With r²SCAN, we obtain for GdAlO3 perovskite (space group Pnma) a formation energy from the elements of -3.58 eV/atom. Experimentally, it has a formation enthalpy of -1785 kJ/mol (perovskite, 298 K).
Calculations on MgSi(BO3)2 (space group R-3, No. 148) with r2SCAN+rVV10 yield a formation energy from the elements of -2.84 eV/atom.
With r²SCAN, we obtain for YPtRh2O6 (space group Cmmm) a formation energy from the elements of -1.61 eV/atom.
With r²SCAN, we obtain for PrBiO3 (space group R3c, No. 161) a formation energy from the elements of -2.40 eV/atom.
With r2SCANh, we obtain for Li4CdZnS4 (space group P-42m, No. 111) a formation energy from the elements of -1.20 eV/atom.
With r²SCAN, we obtain for Mn10FeGe9N20 (space group I-4, No. 82) a formation energy from the elements of -0.38 eV/atom.
With r²SCAN, we obtain for AgPbZn2O4 (space group I-42m, No. 121) a formation energy from the elements of -1.04 eV/atom.
With r²SCAN, we obtain for Th3P4-type Ti3N4 (space group I-43d) a formation energy from the elements of -1.48 eV/atom.